[rev-vdW-DF2] orthorhombic ordered Sn0.5Ge0.5Se (Pmc2_1, no. 26), 2D sheet, 3L (remark: doubtful): ionization potential = 5.0 eV